Computed values

crystal & symmetry & case & measured & method & remark & result \\
\hline
MnCoF$_{4}$ & No. 6 & - & - & r2SCAN+U & - & maximum on-site magnetic moment 4.27 μ_B; net magnetization 0.11 T; energetic preference for ferromagnetism over the lowest-lying alternative ordering -14 meV per magnetic atom \\
Ag$_{9}$Tl$_{5}$Se$_{6}$ & No. 149 & - & - & PBE & - & formation energy from the elements -0.13 eV atom⁻¹ \\
InAu$_{2}$ & No. 62 & no spin & - & r2SCAN & - & modulus of rigidity (G) 23 GPa; elastic modulus (E) 62 GPa \\
FeBF$_{5}$ & No. 85 & - & - & r2SCAN+U & - & formation energy from the elements -2.86 eV atom⁻¹ \\
Fe$_{5}$Ta$_{4}$Si$_{3}$ & No. 38 & no spin & - & PBE & - & atomic volume 13.0 Å³ per atom \\
AcOCl (actinium oxychloride) & No. 129 & - & - & r2SCAN+rVV10 & - & minimum directional electron effective mass 0.45 m_0; m*$_{e}$ along the heaviest axis 0.75 m_0; electron density-of-states effective mass 0.53 m_0; energy of the next band above the CBM at the same k-point, relative to the CBM 0.96 eV; closest approach in energy of the next band to the lowest conduction band in the vicinity of the CBM 0.96 eV; smallest principal effective mass of holes 1.74 m_0 \\
SD-Li$_{2}$PO$_{2}$N & - & - & - & r2SCAN & - & density 2.64 g/cm^3; energy relative to competing phases -7 meV/atom; atomisation energy per atom 4.89 eV atom⁻¹ \\
Cs2Li2FeO4 & C2/m & - & - & r2SCAN & - & formation energy from the elements -1.69 eV atom⁻¹ \\
ordered Na$_{0.5}$Li$_{0.5}$OsO$_{3}$ & No. 7 & - & - & r2SCAN & - & net magnetic moment μ 0.00 μB/atom \\
FeNaO$_{3}$ & No. 148 & - & - & r2SCAN & - & net magnetic moment μ 0.00 μB/atom \\
AlGdF$_{6}$ & No. 148 & - & - & r2SCAN+rVV10 & - & density 4.67 g/cm^3; energy relative to competing phases 81 meV/atom; atomisation energy per atom 5.78 eV atom⁻¹ \\
TiIn$_{2}$Br$_{6}$ & No. 225 & - & - & HSEsol & - & atomic volume 29.2 Å³ per atom \\
TmLi$_{3}$ & No. 225 & - & - & PBE & - & density 3.47 g/cm^3; energy relative to competing phases 234 meV/atom; total DOS at the Fermi energy 1.09 per eV per atom \\
MnCu$_{2}$SiTe$_{4}$ & No. 121 & transition: Néel & - & r2SCAN linear response & - & linear-response Curie–Weiss temperature Θ$_{CW}$ -33 K \\
anti-Ruddlesden-Popper Sr$_{4}$Sb$_{2}$O & - & - & - & HSE06 & - & calculated energy band gap 1.56 eV \\
CaMgNi4 & F-43m & - & - & r2SCAN & - & maximum on-site magnetic moment 0.38 μ_B; net magnetization 0.18 T; Fermi-level spin polarization magnitude 43 %; energetic preference for ferromagnetism over the lowest-lying alternative ordering 8 meV per magnetic atom \\
CrS (chromium monosulfide) & No. 131 & - & - & r2SCANh & - & r2SCANh band gap 2.43 eV; E$_{g}$,dir − E$_{g}$ (r2SCANh) 0.11 eV \\
OsRb$_{2}$O$_{4}$ & No. 189 & - & - & r2SCAN & - & density 5.70 g/cm^3; atomisation energy per atom 4.54 eV atom⁻¹ \\
NiC$_{2}$N$_{2}$ & No. 42 & - & NiC2N2 (tetragonal): density = 2.393 g/cm³ & r2SCAN & - & density 2.26 g/cm^3; energy relative to competing phases 299 meV/atom; atomisation energy per atom 5.60 eV atom⁻¹ \\
Hg$_{4}$Ag$_{2}$Gd & No. 139 & - & - & r2SCAN & - & atomic volume 21.6 Å³ per atom \\
K2CoO2 & Ibam & - & - & r2SCAN & - & net magnetic moment μ 0.00 μB/atom \\
AuNaSe & No. 63 & no spin & - & r2SCAN+rVV10 & - & atomic volume 23.9 Å³ per atom \\
Sr3Fe2O5I2 & I4/mmm & - & - & r2SCAN & - & atomic volume 19.0 Å³ per atom \\
CrNiSi & Pnma & no spin & - & r2SCAN & - & formation energy from the elements -0.21 eV atom⁻¹ \\
BaMgS$_{2}$O$_{8}$ & No. 147 & - & - & r2SCAN & - & formation energy from the elements -2.29 eV atom⁻¹ \\
TiPrO$_{2}$N & No. 33 & - & - & PBE & 4f levels left out & calculated energy band gap 1.46 eV \\
Al$_{2}$CdSeS$_{3}$ & No. 7 & - & - & r2SCAN & - & atomic volume 23.8 Å³ per atom \\
SrGeN$_{2}$ & No. 19 & - & - & r2SCAN & - & net magnetic moment μ 0.00 μB/atom \\
Ni$_{3}$V$_{2}$Ta$_{4}$Si$_{3}$ & No. 38 & - & - & r2SCAN & the magnetic order is undecided & net magnetic moment μ 0.09 μB/atom \\
CoHgCs$_{2}$Cl$_{6}$ & No. 139 & - & - & r2SCAN+rVV10 & - & maximum on-site magnetic moment 2.51 μ_B; net magnetization 0.00 T \\
SrGeF4 & Cmcm & - & - & r2SCAN & - & net magnetic moment μ 0.00 μB/atom \\
HfSeS & No. 160 & - & - & LDA & - & density 7.02 g/cm^3 \\